DFT results

Formula, Space group, Case, Theory, Remark, Result
orthorhombic Rh-Sn compound RhSn4(010) slab, Ccce, 11.5 Å thin film, DFT-r2SCAN, -, work function φ 4.44 eV
cubic calcium silver nitride Ca6Ag16N, Im-3m, "neutral vacant silver site (Va_{Ag}) (6-fold site), pure-element reservoirs, 46-atom supercell", DFT-HSE06, doubtful: it includes the strain energy of another functional's geometry, E_form 0.59 eV
triclinic Mg-Ni-Zn compound MgNiZn11, P-1, "gallium incorporated on the zinc sublattice (Ga_{Zn}) (next to 10 Zn), 1/22 substitution", DFT-HSE06, -, density of states within about 0.4 eV of the Fermi energy 0.256 states/eV per atom
Ru2CoAl3, P4/nmm, "(100) surface, 6.2 Å film", DFT-r2SCAN, -, magnetization M 0.18 μB per atom